Relaxed structures from a DFT study of the etch step (*Ge)2(*GeH)Ge(SH) + HF(g) → (*Ge)(*GeH)GeF(SH) + *GeH (HF breaking the Ge-Ge back bond) on Ge(100)-(2×1), with one SH and one H on each dimer, and every SH on the same side of the row

They can include metastable forms and reference structures, such as a clean host or a free molecule. Learned potentials proposed many of the starting structures, and made any amorphous part.

A slab (FGe56H25S4), relaxed in r2SCAN+rVV10 with the first 32 atoms held:
86
Lattice="11.3135 0 0 0 11.3135 0 0 0 25" pbc="T T F"
H 3.677 0.849 6.008
H 9.332 0.846 6.002
H 4.809 1.98 6.006
H 10.468 1.982 6.001
H 0.847 3.673 6.001
H 6.505 3.678 6.008
H 1.982 4.81 6.002
H 7.637 4.81 6.006
H 3.674 6.501 6
H 9.333 6.506 6.008
H 4.812 7.637 6.001
H 10.465 7.64 6.005
H 0.85 9.334 6.009
H 6.503 9.33 6.001
H 1.98 10.467 6.006
H 7.641 10.466 6
Ge 2.828 0 6.938
Ge 8.485 0 6.938
Ge 0 2.828 6.938
Ge 5.657 2.828 6.938
Ge 2.828 5.657 6.938
Ge 8.485 5.657 6.938
Ge 0 8.485 6.938
Ge 5.657 8.485 6.938
Ge 1.414 1.414 8.353
Ge 7.071 1.414 8.353
Ge 4.243 4.243 8.353
Ge 9.899 4.243 8.353
Ge 1.414 7.071 8.353
Ge 7.071 7.071 8.353
Ge 4.243 9.899 8.353
Ge 9.899 9.899 8.353
Ge 11.293 0.023 9.761
Ge 8.508 2.807 9.756
Ge 2.807 2.85 9.761
Ge 0.022 5.635 9.758
Ge 5.633 5.679 9.761
Ge 2.847 8.467 9.758
Ge 8.463 8.506 9.759
Ge 5.677 11.292 9.758
Ge 4.242 1.413 11.09
Ge 7.073 4.241 11.083
Ge 9.902 7.072 11.085
Ge 1.414 9.9 11.09
Ge 7.067 9.897 11.249
Ge 9.901 1.418 11.253
Ge 1.42 4.247 11.255
Ge 4.232 7.07 11.252
Ge 8.492 5.65 12.447
Ge 5.665 2.824 12.451
Ge 0.013 8.472 12.452
Ge 2.835 11.308 12.46
Ge 8.482 0.002 12.7
Ge 0.001 2.84 12.712
Ge 2.817 5.668 12.725
Ge 5.643 8.486 12.705
Ge 1.483 1.333 14.003
Ge 6.999 1.484 14.006
Ge 4.323 4.172 13.996
Ge 9.833 4.333 14.014
Ge 7.136 6.989 13.982
Ge 1.328 7.15 14.038
Ge 9.976 9.823 13.974
Ge 4.157 9.965 14.023
Ge 3.39 2.271 15.227
Ge 6.223 5.09 15.25
Ge 8.994 7.968 15.232
Ge 5.156 0.498 15.275
Ge 7.991 3.33 15.259
Ge 10.773 6.197 15.295
Ge 2.297 9.007 15.294
Ge 0.519 10.779 15.26
F 2.651 5.709 16.439
H 5.501 0.167 16.733
H 8.334 2.982 16.715
H 11.104 5.832 16.747
H 2.663 8.66 16.743
H 2.586 4.805 16.761
S 8.352 8.753 17.236
S 11.248 0.205 17.292
S 2.781 2.854 17.346
H 4.733 6.171 17.261
S 5.867 5.468 17.445
H 7.697 7.627 17.591
H 10.573 10.401 17.628
H 4.026 3.25 17.691

A slab (FGe56H25S4), relaxed in r2SCAN+rVV10 with the first 32 atoms held:
86
Lattice="11.3135 0 0 0 11.3135 0 0 0 25" pbc="T T F"
H 3.677 0.849 6.008
H 9.332 0.846 6.002
H 4.809 1.98 6.006
H 10.468 1.982 6.001
H 0.847 3.673 6.001
H 6.505 3.678 6.008
H 1.982 4.81 6.002
H 7.637 4.81 6.006
H 3.674 6.501 6
H 9.333 6.506 6.008
H 4.812 7.637 6.001
H 10.465 7.64 6.005
H 0.85 9.334 6.009
H 6.503 9.33 6.001
H 1.98 10.467 6.006
H 7.641 10.466 6
Ge 2.828 0 6.938
Ge 8.485 0 6.938
Ge 0 2.828 6.938
Ge 5.657 2.828 6.938
Ge 2.828 5.657 6.938
Ge 8.485 5.657 6.938
Ge 0 8.485 6.938
Ge 5.657 8.485 6.938
Ge 1.414 1.414 8.353
Ge 7.071 1.414 8.353
Ge 4.243 4.243 8.353
Ge 9.899 4.243 8.353
Ge 1.414 7.071 8.353
Ge 7.071 7.071 8.353
Ge 4.243 9.899 8.353
Ge 9.899 9.899 8.353
Ge 11.293 0.023 9.761
Ge 8.506 2.807 9.757
Ge 2.807 2.85 9.761
Ge 0.024 5.634 9.758
Ge 5.633 5.679 9.762
Ge 2.848 8.465 9.758
Ge 8.463 8.506 9.759
Ge 5.676 11.293 9.758
Ge 4.244 1.416 11.09
Ge 7.071 4.24 11.086
Ge 9.902 7.071 11.082
Ge 1.414 9.9 11.089
Ge 7.065 9.898 11.249
Ge 9.899 1.418 11.252
Ge 1.422 4.249 11.255
Ge 4.232 7.069 11.255
Ge 8.492 5.651 12.445
Ge 0.014 8.469 12.45
Ge 5.663 2.825 12.458
Ge 2.839 11.306 12.458
Ge 8.478 0.003 12.7
Ge 11.312 2.843 12.709
Ge 2.82 5.665 12.731
Ge 5.644 8.487 12.708
Ge 1.481 1.333 13.993
Ge 6.997 1.485 14.011
Ge 4.324 4.17 14.009
Ge 9.831 4.334 14.014
Ge 7.136 6.987 13.98
Ge 1.329 7.149 14.039
Ge 9.97 9.818 13.967
Ge 4.159 9.97 14.026
Ge 3.377 2.272 15.237
Ge 8.992 7.967 15.234
Ge 0.517 10.774 15.244
Ge 5.152 0.505 15.283
Ge 7.99 3.332 15.261
Ge 6.225 5.096 15.259
Ge 10.774 6.196 15.294
Ge 2.298 9.007 15.293
F 2.691 5.743 16.448
H 5.498 0.165 16.738
H 8.342 2.982 16.715
H 11.11 5.829 16.745
H 2.656 8.666 16.745
H 2.674 4.85 16.805
S 8.356 8.756 17.236
S 11.223 0.219 17.267
H 1.587 2.48 17.326
H 4.781 6.227 17.266
S 2.863 2.902 17.376
S 5.894 5.491 17.447
H 7.691 7.633 17.588
H 10.587 10.408 17.65

A slab (FGe56H25S4), relaxed in r2SCAN+rVV10 with the first 32 atoms held:
86
Lattice="11.3135 0 0 0 11.3135 0 0 0 25" pbc="T T F"
H 3.677 0.849 6.008
H 9.332 0.846 6.002
H 4.809 1.98 6.006
H 10.468 1.982 6.001
H 0.847 3.673 6.001
H 6.505 3.678 6.008
H 1.982 4.81 6.002
H 7.637 4.81 6.006
H 3.674 6.501 6
H 9.333 6.506 6.008
H 4.812 7.637 6.001
H 10.465 7.64 6.005
H 0.85 9.334 6.009
H 6.503 9.33 6.001
H 1.98 10.467 6.006
H 7.641 10.466 6
Ge 2.828 0 6.938
Ge 8.485 0 6.938
Ge 0 2.828 6.938
Ge 5.657 2.828 6.938
Ge 2.828 5.657 6.938
Ge 8.485 5.657 6.938
Ge 0 8.485 6.938
Ge 5.657 8.485 6.938
Ge 1.414 1.414 8.353
Ge 7.071 1.414 8.353
Ge 4.243 4.243 8.353
Ge 9.899 4.243 8.353
Ge 1.414 7.071 8.353
Ge 7.071 7.071 8.353
Ge 4.243 9.899 8.353
Ge 9.899 9.899 8.353
Ge 11.293 0.023 9.761
Ge 2.807 2.85 9.761
Ge 8.508 2.806 9.756
Ge 0.023 5.634 9.758
Ge 5.633 5.679 9.762
Ge 2.848 8.466 9.757
Ge 8.463 8.506 9.758
Ge 5.676 11.293 9.758
Ge 4.242 1.414 11.091
Ge 7.073 4.239 11.083
Ge 9.902 7.072 11.085
Ge 1.415 9.9 11.09
Ge 7.066 9.897 11.249
Ge 9.901 1.419 11.253
Ge 1.421 4.248 11.255
Ge 4.231 7.07 11.253
Ge 8.492 5.648 12.446
Ge 5.663 2.826 12.454
Ge 0.015 8.471 12.451
Ge 2.836 11.307 12.461
Ge 8.482 0 12.699
Ge 0.002 2.84 12.712
Ge 2.817 5.669 12.727
Ge 5.642 8.488 12.706
Ge 1.484 1.334 14.003
Ge 6.996 1.478 14.004
Ge 4.323 4.176 13.999
Ge 9.834 4.335 14.015
Ge 7.134 6.986 13.978
Ge 1.328 7.151 14.039
Ge 9.978 9.824 13.971
Ge 4.154 9.965 14.026
Ge 3.389 2.274 15.231
Ge 8.986 7.973 15.227
Ge 5.153 0.498 15.278
Ge 7.989 3.325 15.252
Ge 6.222 5.091 15.253
Ge 10.771 6.201 15.296
Ge 2.298 9.004 15.299
Ge 0.522 10.779 15.259
F 2.734 5.707 16.356
H 5.501 0.168 16.736
H 8.327 2.987 16.713
H 2.633 4.829 16.727
H 11.109 5.833 16.747
H 2.66 8.658 16.748
S 8.304 8.768 17.215
S 11.245 0.206 17.29
S 2.758 2.859 17.34
S 5.734 5.535 17.423
H 7.471 7.737 17.472
H 10.586 10.396 17.636
H 3.998 3.252 17.702
H 6.927 5.09 17.86

A slab (FGe56H25S4), relaxed in r2SCAN+rVV10 with the first 32 atoms held:
86
Lattice="11.3135 0 0 0 11.3135 0 0 0 25" pbc="T T F"
H 3.677 0.849 6.008
H 9.332 0.846 6.002
H 4.809 1.98 6.006
H 10.468 1.982 6.001
H 0.847 3.673 6.001
H 6.505 3.678 6.008
H 1.982 4.81 6.002
H 7.637 4.81 6.006
H 3.674 6.501 6
H 9.333 6.506 6.008
H 4.812 7.637 6.001
H 10.465 7.64 6.005
H 0.85 9.334 6.009
H 6.503 9.33 6.001
H 1.98 10.467 6.006
H 7.641 10.466 6
Ge 2.828 0 6.938
Ge 8.485 0 6.938
Ge 0 2.828 6.938
Ge 5.657 2.828 6.938
Ge 2.828 5.657 6.938
Ge 8.485 5.657 6.938
Ge 0 8.485 6.938
Ge 5.657 8.485 6.938
Ge 1.414 1.414 8.353
Ge 7.071 1.414 8.353
Ge 4.243 4.243 8.353
Ge 9.899 4.243 8.353
Ge 1.414 7.071 8.353
Ge 7.071 7.071 8.353
Ge 4.243 9.899 8.353
Ge 9.899 9.899 8.353
Ge 11.29 0.022 9.76
Ge 8.504 2.809 9.758
Ge 2.808 2.851 9.758
Ge 0.021 5.636 9.757
Ge 5.636 5.678 9.762
Ge 2.85 8.463 9.757
Ge 8.463 8.506 9.76
Ge 5.679 11.291 9.758
Ge 4.244 1.415 11.084
Ge 7.074 4.245 11.093
Ge 9.899 7.07 11.087
Ge 1.416 9.898 11.082
Ge 1.414 4.244 11.249
Ge 9.893 1.416 11.25
Ge 4.246 7.076 11.254
Ge 7.066 9.895 11.253
Ge 0.008 8.48 12.448
Ge 2.84 11.302 12.444
Ge 5.669 2.816 12.455
Ge 8.49 5.657 12.461
Ge 8.475 0.002 12.708
Ge 11.308 2.834 12.703
Ge 2.823 5.666 12.708
Ge 5.65 8.492 12.724
Ge 1.488 1.335 13.971
Ge 6.983 1.476 14.026
Ge 4.306 4.151 13.988
Ge 9.831 4.323 14.014
Ge 7.149 7.004 14.009
Ge 1.333 7.148 14.017
Ge 9.964 9.815 13.987
Ge 4.166 9.984 14.022
Ge 6.201 5.097 15.23
Ge 0.545 10.76 15.223
Ge 5.125 0.516 15.301
Ge 3.344 2.288 15.252
Ge 7.978 3.334 15.266
Ge 10.793 6.181 15.284
Ge 9.017 7.958 15.273
Ge 2.316 9.005 15.267
F 5.435 8.455 16.33
H 5.48 0.163 16.749
H 8.323 2.994 16.726
H 11.163 5.822 16.73
H 2.623 8.67 16.733
H 5.444 7.603 16.771
H 10.356 0.609 17.206
S 2.692 3.032 17.267
H 4.417 5.238 17.328
S 8.39 8.545 17.341
S 5.69 5.669 17.385
S 0.151 11.187 17.409
H 1.859 1.993 17.506
H 9.651 8.832 17.72

A slab (FGe56H25S4), relaxed in r2SCAN+rVV10 with the first 32 atoms held:
86
Lattice="11.3135 0 0 0 11.3135 0 0 0 25" pbc="T T F"
H 3.677 0.849 6.008
H 9.332 0.846 6.002
H 4.809 1.98 6.006
H 10.468 1.982 6.001
H 0.847 3.673 6.001
H 6.505 3.678 6.008
H 1.982 4.81 6.002
H 7.637 4.81 6.006
H 3.674 6.501 6
H 9.333 6.506 6.008
H 4.812 7.637 6.001
H 10.465 7.64 6.005
H 0.85 9.334 6.009
H 6.503 9.33 6.001
H 1.98 10.467 6.006
H 7.641 10.466 6
Ge 2.828 0 6.938
Ge 8.485 0 6.938
Ge 0 2.828 6.938
Ge 5.657 2.828 6.938
Ge 2.828 5.657 6.938
Ge 8.485 5.657 6.938
Ge 0 8.485 6.938
Ge 5.657 8.485 6.938
Ge 1.414 1.414 8.353
Ge 7.071 1.414 8.353
Ge 4.243 4.243 8.353
Ge 9.899 4.243 8.353
Ge 1.414 7.071 8.353
Ge 7.071 7.071 8.353
Ge 4.243 9.899 8.353
Ge 9.899 9.899 8.353
Ge 11.291 0.027 9.761
Ge 2.813 2.844 9.751
Ge 8.508 2.819 9.759
Ge 5.638 5.685 9.766
Ge 11.296 5.652 9.751
Ge 2.864 8.466 9.754
Ge 8.462 8.497 9.771
Ge 5.688 11.268 9.764
Ge 4.263 1.407 11.073
Ge 7.091 4.268 11.099
Ge 9.87 7.065 11.136
Ge 1.435 9.907 11.07
Ge 1.373 4.24 11.185
Ge 9.891 1.424 11.251
Ge 4.242 7.072 11.266
Ge 7.062 9.854 11.288
Ge 5.678 2.834 12.422
Ge 0.025 8.497 12.429
Ge 2.865 11.303 12.441
Ge 8.47 5.641 12.559
Ge 2.738 5.663 12.618
Ge 8.467 0.011 12.695
Ge 0.024 2.834 12.69
Ge 5.649 8.439 12.81
Ge 4.207 4.152 13.823
Ge 10.028 9.886 13.937
Ge 1.536 1.354 13.961
Ge 6.974 1.497 14
Ge 9.901 4.319 14.045
Ge 1.348 7.174 13.998
Ge 4.174 10 14.048
Ge 7.196 6.982 14.201
H 5.138 5.145 14.53
Ge 3.353 2.364 15.246
Ge 0.556 10.839 15.239
Ge 5.12 0.572 15.301
Ge 8.19 3.14 15.328
Ge 10.84 6.222 15.313
Ge 9.116 8.071 15.259
Ge 2.301 9.032 15.278
Ge 6.965 5.188 16.018
H 8.721 2.552 16.641
H 5.503 0.227 16.745
H 11.246 5.86 16.747
H 2.641 8.649 16.725
F 5.382 4.967 16.788
S 2.606 3.043 17.234
S 8.599 9.096 17.185
S 0.057 0.331 17.258
H 3.643 3.885 17.409
H 10.582 10.597 17.589
H 8.411 7.932 17.853
S 8.063 5.598 17.963
H 6.945 6.076 18.538

A slab (FGe56H25S4), relaxed in r2SCAN+rVV10 with the first 32 atoms held:
86
Lattice="11.3135 0 0 0 11.3135 0 0 0 25" pbc="T T F"
H 3.677 0.849 6.008
H 9.332 0.846 6.002
H 4.809 1.98 6.006
H 10.468 1.982 6.001
H 0.847 3.673 6.001
H 6.505 3.678 6.008
H 1.982 4.81 6.002
H 7.637 4.81 6.006
H 3.674 6.501 6
H 9.333 6.506 6.008
H 4.812 7.637 6.001
H 10.465 7.64 6.005
H 0.85 9.334 6.009
H 6.503 9.33 6.001
H 1.98 10.467 6.006
H 7.641 10.466 6
Ge 2.828 0 6.938
Ge 8.485 0 6.938
Ge 0 2.828 6.938
Ge 5.657 2.828 6.938
Ge 2.828 5.657 6.938
Ge 8.485 5.657 6.938
Ge 0 8.485 6.938
Ge 5.657 8.485 6.938
Ge 1.414 1.414 8.353
Ge 7.071 1.414 8.353
Ge 4.243 4.243 8.353
Ge 9.899 4.243 8.353
Ge 1.414 7.071 8.353
Ge 7.071 7.071 8.353
Ge 4.243 9.899 8.353
Ge 9.899 9.899 8.353
Ge 11.291 0.027 9.76
Ge 2.813 2.844 9.751
Ge 8.508 2.819 9.759
Ge 5.638 5.685 9.766
Ge 11.296 5.651 9.75
Ge 2.864 8.466 9.754
Ge 8.463 8.497 9.771
Ge 5.688 11.267 9.763
Ge 4.262 1.404 11.07
Ge 7.09 4.267 11.098
Ge 9.87 7.064 11.136
Ge 1.435 9.908 11.069
Ge 1.371 4.24 11.186
Ge 9.891 1.424 11.25
Ge 4.243 7.073 11.265
Ge 7.063 9.855 11.288
Ge 5.678 2.829 12.418
Ge 0.025 8.498 12.427
Ge 2.864 11.304 12.442
Ge 8.469 5.641 12.558
Ge 2.742 5.662 12.616
Ge 8.468 0.012 12.696
Ge 0.022 2.833 12.691
Ge 5.649 8.441 12.809
Ge 4.213 4.151 13.819
Ge 10.032 9.887 13.936
Ge 1.538 1.358 13.964
Ge 6.974 1.498 14.001
Ge 9.896 4.316 14.045
Ge 1.355 7.178 13.992
Ge 4.176 10.002 14.049
Ge 7.194 6.981 14.198
H 5.159 5.145 14.506
Ge 3.357 2.368 15.249
Ge 0.559 10.839 15.239
Ge 5.121 0.573 15.303
Ge 8.178 3.147 15.334
Ge 10.839 6.23 15.293
Ge 9.107 8.079 15.255
Ge 2.304 9.034 15.279
Ge 6.956 5.201 16.024
H 8.713 2.563 16.648
H 5.505 0.226 16.747
H 11.255 5.866 16.729
H 2.64 8.649 16.727
F 5.358 4.988 16.759
S 2.606 3.05 17.234
S 8.575 9.105 17.173
S 0.057 0.329 17.258
H 3.629 3.91 17.401
H 9.158 5.469 17.617
H 10.63 10.573 17.621
H 8.173 7.971 17.801
S 7.89 5.639 18.036

A slab (FGe56H25S4), relaxed in r2SCAN+rVV10 with the first 32 atoms held:
86
Lattice="11.3135 0 0 0 11.3135 0 0 0 25" pbc="T T F"
H 3.677 0.849 6.008
H 9.332 0.846 6.002
H 4.809 1.98 6.006
H 10.468 1.982 6.001
H 0.847 3.673 6.001
H 6.505 3.678 6.008
H 1.982 4.81 6.002
H 7.637 4.81 6.006
H 3.674 6.501 6
H 9.333 6.506 6.008
H 4.812 7.637 6.001
H 10.465 7.64 6.005
H 0.85 9.334 6.009
H 6.503 9.33 6.001
H 1.98 10.467 6.006
H 7.641 10.466 6
Ge 2.828 0 6.938
Ge 8.485 0 6.938
Ge 0 2.828 6.938
Ge 5.657 2.828 6.938
Ge 2.828 5.657 6.938
Ge 8.485 5.657 6.938
Ge 0 8.485 6.938
Ge 5.657 8.485 6.938
Ge 1.414 1.414 8.353
Ge 7.071 1.414 8.353
Ge 4.243 4.243 8.353
Ge 9.899 4.243 8.353
Ge 1.414 7.071 8.353
Ge 7.071 7.071 8.353
Ge 4.243 9.899 8.353
Ge 9.899 9.899 8.353
Ge 5.661 0.019 9.748
Ge 11.285 0.023 9.76
Ge 8.495 2.806 9.759
Ge 2.817 2.852 9.771
Ge 0.045 5.626 9.768
Ge 5.629 5.674 9.767
Ge 2.849 8.448 9.753
Ge 8.47 8.499 9.75
Ge 4.251 1.445 11.134
Ge 7.048 4.222 11.102
Ge 9.902 7.049 11.079
Ge 1.408 9.879 11.065
Ge 7.072 9.943 11.178
Ge 9.889 1.424 11.251
Ge 1.461 4.249 11.291
Ge 4.243 7.072 11.267
Ge 8.473 5.637 12.432
Ge 0.013 8.451 12.439
Ge 2.818 11.288 12.422
Ge 5.684 2.832 12.559
Ge 5.648 8.584 12.613
Ge 11.3 2.847 12.698
Ge 8.474 11.292 12.685
Ge 2.881 5.661 12.814
Ge 7.145 7.112 13.827
Ge 1.433 1.285 13.929
Ge 9.81 4.334 14.006
Ge 1.313 7.136 14.047
Ge 9.954 9.783 13.956
Ge 4.146 9.98 13.994
Ge 6.994 1.4 14.058
Ge 4.347 4.109 14.196
H 6.139 6.21 14.545
Ge 8.951 7.959 15.232
Ge 0.492 10.752 15.218
Ge 5.085 0.479 15.334
Ge 3.236 2.211 15.255
Ge 8.16 3.124 15.329
Ge 10.739 6.191 15.298
Ge 2.293 9.006 15.267
Ge 6.114 4.321 16.038
H 8.767 2.588 16.636
H 11.078 5.824 16.748
H 2.663 8.679 16.722
H 5.437 0.024 16.752
F 6.487 5.893 16.776
S 2.339 3.061 17.128
S 8.313 8.752 17.222
S 11.207 0.158 17.262
H 7.617 7.642 17.535
H 1.912 1.88 17.62
H 10.765 10.269 17.678
S 5.57 3.163 17.885
H 6.879 3.083 18.204

A slab (FGe56H25S4), relaxed in r2SCAN+rVV10 with the first 32 atoms held:
86
Lattice="11.3135 0 0 0 11.3135 0 0 0 25" pbc="T T F"
H 3.677 0.849 6.008
H 9.332 0.846 6.002
H 4.809 1.98 6.006
H 10.468 1.982 6.001
H 0.847 3.673 6.001
H 6.505 3.678 6.008
H 1.982 4.81 6.002
H 7.637 4.81 6.006
H 3.674 6.502 6
H 9.333 6.506 6.008
H 4.812 7.638 6.001
H 10.465 7.64 6.005
H 0.85 9.334 6.009
H 6.503 9.33 6.001
H 1.98 10.467 6.006
H 7.641 10.466 6
Ge 2.828 0 6.938
Ge 8.485 0 6.938
Ge 0 2.828 6.938
Ge 5.657 2.828 6.938
Ge 2.828 5.657 6.938
Ge 8.485 5.657 6.938
Ge 0 8.485 6.938
Ge 5.657 8.485 6.938
Ge 1.414 1.414 8.353
Ge 7.071 1.414 8.353
Ge 4.243 4.243 8.353
Ge 9.899 4.243 8.353
Ge 1.414 7.071 8.353
Ge 7.071 7.071 8.353
Ge 4.243 9.899 8.353
Ge 9.899 9.899 8.353
Ge 5.662 0.019 9.748
Ge 11.284 0.023 9.76
Ge 8.493 2.807 9.759
Ge 2.818 2.852 9.77
Ge 0.045 5.626 9.766
Ge 5.63 5.674 9.768
Ge 2.849 8.447 9.752
Ge 8.469 8.501 9.75
Ge 4.251 1.444 11.132
Ge 7.046 4.22 11.103
Ge 9.903 7.049 11.073
Ge 1.407 9.878 11.062
Ge 7.072 9.944 11.18
Ge 9.886 1.423 11.25
Ge 1.462 4.249 11.288
Ge 4.243 7.072 11.266
Ge 8.476 5.637 12.426
Ge 0.011 8.45 12.436
Ge 2.817 11.286 12.418
Ge 5.681 2.83 12.561
Ge 5.648 8.583 12.612
Ge 11.3 2.848 12.691
Ge 8.47 11.295 12.69
Ge 2.881 5.66 12.811
Ge 7.148 7.109 13.821
Ge 1.426 1.28 13.922
Ge 9.818 4.338 13.999
Ge 1.316 7.138 14.042
Ge 9.95 9.779 13.953
Ge 4.149 9.985 13.992
Ge 6.997 1.412 14.067
Ge 4.346 4.111 14.199
H 6.146 6.199 14.533
Ge 3.228 2.208 15.242
Ge 8.949 7.955 15.231
Ge 0.489 10.746 15.212
Ge 5.086 0.483 15.341
Ge 8.175 3.14 15.33
Ge 10.743 6.193 15.293
Ge 2.296 9.007 15.263
Ge 6.123 4.324 16.035
H 8.775 2.603 16.637
H 11.081 5.824 16.743
H 2.66 8.681 16.719
H 5.419 0.015 16.758
F 6.37 5.917 16.776
S 2.262 3.058 17.102
S 8.304 8.733 17.223
S 11.191 0.151 17.254
H 7.592 7.626 17.515
H 1.803 1.88 17.572
H 10.805 10.25 17.691
S 5.8 3.067 17.849
H 4.455 3.229 17.937

A slab (FGe56H25S4), relaxed in r2SCAN+rVV10 with the first 32 atoms held:
86
Lattice="11.3135 0 0 0 11.3135 0 0 0 25" pbc="T T F"
H 3.677 0.849 6.008
H 9.332 0.846 6.002
H 4.809 1.98 6.006
H 10.468 1.982 6.001
H 0.847 3.673 6.001
H 6.505 3.678 6.008
H 1.982 4.81 6.002
H 7.637 4.81 6.006
H 3.674 6.501 6
H 9.333 6.506 6.008
H 4.812 7.637 6.001
H 10.465 7.64 6.005
H 0.85 9.334 6.009
H 6.503 9.33 6.001
H 1.98 10.467 6.006
H 7.641 10.466 6
Ge 2.828 0 6.938
Ge 8.485 0 6.938
Ge 0 2.828 6.938
Ge 5.657 2.828 6.938
Ge 2.828 5.657 6.938
Ge 8.485 5.657 6.938
Ge 0 8.485 6.938
Ge 5.657 8.485 6.938
Ge 1.414 1.414 8.353
Ge 7.071 1.414 8.353
Ge 4.243 4.243 8.353
Ge 9.899 4.243 8.353
Ge 1.414 7.071 8.353
Ge 7.071 7.071 8.353
Ge 4.243 9.899 8.353
Ge 9.899 9.899 8.353
Ge 11.312 5.646 9.747
Ge 11.29 0.026 9.761
Ge 2.812 2.845 9.756
Ge 8.504 2.816 9.759
Ge 5.638 5.681 9.763
Ge 2.86 8.463 9.753
Ge 8.463 8.5 9.768
Ge 5.683 11.282 9.765
Ge 4.26 1.417 11.09
Ge 7.085 4.262 11.1
Ge 9.889 7.065 11.113
Ge 1.429 9.901 11.069
Ge 1.381 4.239 11.204
Ge 9.89 1.424 11.251
Ge 4.242 7.069 11.258
Ge 7.063 9.872 11.274
Ge 0.02 8.492 12.434
Ge 2.858 11.294 12.439
Ge 5.678 2.841 12.455
Ge 8.498 5.637 12.513
Ge 2.751 5.672 12.641
Ge 8.467 0.015 12.699
Ge 0.01 2.834 12.699
Ge 5.648 8.456 12.77
Ge 4.176 4.124 13.877
Ge 10.016 9.878 13.945
Ge 1.51 1.329 13.956
Ge 6.974 1.492 14.021
Ge 1.338 7.165 14.007
Ge 4.167 9.984 14.04
Ge 9.88 4.318 14.052
Ge 7.218 7.017 14.085
H 5.079 5.074 14.702
Ge 9.108 8.05 15.245
Ge 0.544 10.816 15.242
Ge 5.117 0.544 15.3
Ge 3.32 2.302 15.259
Ge 8.128 3.186 15.336
Ge 10.824 6.215 15.312
Ge 2.299 9.02 15.28
Ge 6.912 5.292 15.867
H 5.488 0.195 16.747
H 8.608 2.677 16.701
H 2.648 8.644 16.727
H 11.221 5.87 16.75
F 8.232 5.766 17.01
S 8.523 8.944 17.219
S 11.287 0.255 17.265
S 2.501 2.872 17.252
S 5.229 5.519 17.34
H 3.557 3.657 17.559
H 10.523 10.492 17.553
H 8.288 7.754 17.8
H 6.087 5.524 18.376
